Simulation summary

The reaction Ga(dmae)3* → Ga vacancy + Ga(dmae)3(g) (dmae = 2-dimethylaminoethoxide) at a top Ga atom (originally bonded to 3 F and 2 O) on fluorinated β-Ga2O3(010) with 11.6 F/nm² (1.37 nm² cell) was studied in HSE06-D3(BJ)//r2SCAN+rVV10 (remark: not checked against measurements; a state may be metastable; crowded by its periodic images; the surface is metastable, as it has a lower form), where its E_des of the etch product equals 6.14 eV.